optB88-vdW gives Sn2Ru (I4/mcm, tetragonal) a density of electronic states g(E) within roughly 0.4 eV on either side of the Fermi level of 0.654 states/eV per atom. GGA-PBEsol predicts that the (11-20) surface of ScNaS2 (R-3m, rhombohedral) (slab thickness = 5.6 Å) has a surface energy σ of 0.94 J/m^2. r²SCAN predicts that I substituting for S in BeCu2SiS4 (I-42m) (1 in 20) has a net magnetic moment of the simulation cell (spin only) of 1 μ_B and a largest on-site spin moment of 0.254 μ_B. SevenNet-0 (machine-learned potential) predicts that chlorine substituting for nitrogen (Cl_{N}) (site 8 of 8) in MoW5Ta2N8 (P1, triclinic) (substituted fraction x = 1/16) has a substitutional energy of 4.04 eV.